r2SCAN+rVV10 predicts that PbP₃ (space group R-3m) has a modulus of rigidity of 19 GPa and an E of 50 GPa.